Calculated properties

As measured, MoS2 (2H, P63/mmc) has a refractive index of 4.336 (at 852 nm, in the basal plane). As measured, MoS2 (molybdenite, P63/mmc) has a refractive index of 4.7 (at 589.3 nm). At the r²SCAN+rVV10 shifted to the HSE06 gap level, moly disulfide (space group P-6m2) shows a refractive index at 589 nm (across c) of 4.90 and a refractive index at 589 nm (along c) of 3.04.